Simulation summary

monoclinic HfO<sub>2</sub> (P2<sub>1</sub>/c), La<sub>Hf</sub>–W<sub>Hf</sub> center, charge +2, spin 1/2, about C1 symmetry, nucleus: W with 7 O at 1.83 to 2.23 Å, part of the defect, 4.6 Å from the atom with the most spin | PBEsol on HSE06 geometries | N↑ − N↓ in the atom's Voronoi cell: 0.000 electrons
3C-SiC (F-43m), B<sub>C</sub>–P<sub>Si</sub> center, 3C polytype, charge +1, spin 1/2, about Cs symmetry, nucleus: Si with 3 C at 1.87 to 1.90 Å and 1 B at 2.01 Å, 2.01 Å from the atom with the most spin, mean of 2 alike | r2SCAN on HSE06 geometries (remark: probably depends on the cell's size) | N↑ − N↓ in the atom's Voronoi cell: 0.054 electrons